Task: estimate the r2SCAN result for Zn2SiO4 (space group I-42m).
Answer: specific heat capacity at constant volume c_V (T = 298 K) 0.549 J/(g K)

Q: What does r2SCAN give for MgSrB2O5 (space group P2_1/c)?
A: The specific heat capacity at constant volume c_V (T = 298 K) is 0.660 J/(g K).

Task: estimate the r2SCAN result for ZrV2Se4 (space group Cm).
Answer: specific heat capacity at constant volume c_V (T = 298 K) 0.323 J/(g K)

Q: What does r2SCAN give for Ca2SF2 (space group P-3m1)?
A: The specific heat capacity at constant volume c_V (T = 298 K) is 0.745 J/(g K).

Task: estimate the r²SCAN+rVV10 result for InAgSiSe4 (space group I-4).
Answer: specific heat capacity at constant volume c_V (T = 298 K) 0.287 J/(g K)

Q: What does r2SCAN give for WYN3 (space group P2_1/m)?
A: The specific heat capacity at constant volume c_V (T = 298 K) is 0.289 J/(g K).

Task: estimate the r2SCAN result for ZrSc2MnS6 (space group R3).
Answer: specific heat capacity at constant volume c_V (T = 298 K) 0.530 J/(g K)

Task: estimate the r²SCAN+U result for Sr3Mn2O7 (space group I4/mmm).
Answer: specific heat capacity at constant volume c_V (T = 298 K) 0.497 J/(g K)